* ScIn3GaN5 (100) in Imm2, 5.2 Å film: r2SCAN+D3(BJ)-ATM (remark: doubtful: the cells may differ in a second way, such as a distortion that only some of them made, so their differences needn't come from the stated change) ionization energy 4.41 eV
* Tl2HgSiSe4 (100) in I-42m, 11.9 Å film: r2SCAN+rVV10 ionization energy 5.59 eV
* MoInO4 (001) in P2_1/c, 3.6 Å film: HSEsol ionization energy 6.18 eV
* HfSn2PtSe8, sheet: hybrid DFT (HSE06) ionization energy 6.30 eV
* Al5P2As2Sb in Cm, (010) surface, 6.0 Å film: DFT (r2SCAN) ionization energy 5.56 eV
* SrAg2Te2 (100) in I4/mmm, 8.4 Å film: DFT-LDA ionization energy 3.89 eV
* AcOH (110) in F-43m, 6.2 Å film: SCAN ionization energy 4.19 eV
* TaS2H in R3m, 2D slab, 4 layers: r2SCAN+D3(BJ) (remark: doubtful) ionization energy 6.46 eV
* ZnVO3 (001) in Pnma, 7.5 Å film: DFT (PBEsol) ionization energy 4.62 eV
* CsICl6 in R-3m, (11-20) surface, 20.0 Å film: mBEEF ionization energy 7.78 eV
* Sr2Ca2Bi2S (100) in I4/mmm, 5.2 Å film: hybrid DFT (HSE06) ionization energy 3.66 eV
* RbNa2Bi (010) in Pmmn, 10.8 Å film: DFT (r2SCAN) ionization energy 2.80 eV
* Sr2CoCuP2 (11-20) in P-6m2, 3.9 Å film: hybrid DFT (HSE06) ionization energy 3.78 eV
* Sc3Ga2N5 (010) in Immm, 6.7 Å film: DFT (PBEsol) ionization energy 4.17 eV
* Cu2GeS2Se (010) in Imm2, 11.2 Å film: GAM ionization energy 4.63 eV
* Ag2AlF5, (010) film, about 14 Å thick (on the ordered crystal's own axes), with Cl for the outermost F: hybrid DFT (HSE06) ionization energy 8.31 eV